DFT results

1. LaNbInC (P6$_3$mc): WC (remark: doubtful: it includes the strain energy of another functional's geometry) ΔH$_f$ -0.30 eV atom⁻¹
2. TaMo$_3$C$_4$ (Pm-3m): MACE-MPA-0 (machine-learned potential) ΔH$_f$ -0.03 eV atom⁻¹
3. Sn2Ge3Si3 (Pm): GGA-PBE ΔH$_f$ 0.10 eV atom⁻¹
4. TaWCN (Pmm2): GGA-PBE (remark: doubtful: it includes the strain energy of another functional's geometry) ΔH$_f$ -0.63 eV atom⁻¹
5. PtIrGeSi (Pmn2$_1$): MACE-MPA-0 (machine-learned potential) ΔH$_f$ -0.57 eV atom⁻¹
6. L11 AgSbTe$_2$: PW91 (remark: doubtful: it includes the strain energy of another functional's geometry) ΔH$_f$ -0.07 eV atom⁻¹ [observed: AgSbTe2 (Fm-3m): formation enthalpy -44.5 kJ/mol, or -0.115 eV/atom (298 K, EMF)]
7. ZrSi$_3$O$_8$ (P2/m): vdW-DF-cx (remark: doubtful: it includes the strain energy of another functional's geometry) ΔH$_f$ -2.87 eV atom⁻¹
8. TiSiO$_4$ (P2): MACE-MPA-0 (machine-learned potential) ΔH$_f$ -3.05 eV atom⁻¹
9. rock-salt ZnO (Fm-3m): GGA-PBE ΔH$_f$ -1.54 eV atom⁻¹ [observed: ZnO (wurtzite, P63mc): formation enthalpy -83.17 kcal/mol]
10. CuAl2-type Zr$_2$Rh: PET-MAD-S 1.6 (machine-learned potential) ΔH$_f$ -0.60 eV atom⁻¹
11. InAl$_5$P$_6$ (Pmm2): r2SCAN meta-GGA ΔH$_f$ -0.68 eV atom⁻¹
12. GeTiO4 (P63mc): MACE-MPA-0 (machine-learned potential) ΔH$_f$ -2.46 eV atom⁻¹
13. HfTaN (Pmn2$_1$), Pmn21 ordering, 42% unlike pairs: MACE-MPA-0 (machine-learned potential) ΔH$_f$ -1.11 eV atom⁻¹
14. Sr6CN2S (P4/mmm): GGA-PBEsol ΔH$_f$ -0.37 eV atom⁻¹
15. Hf$_3$W$_3$Ti$_2$C$_4$ (P3m1): GGA-PBE (remark: doubtful: it includes the strain energy of another functional's geometry) ΔH$_f$ -0.22 eV atom⁻¹
16. SnGe$_3$O$_8$ (Cmmm): GGA-PBE (remark: doubtful: it includes the strain energy of another functional's geometry) ΔH$_f$ -1.58 eV atom⁻¹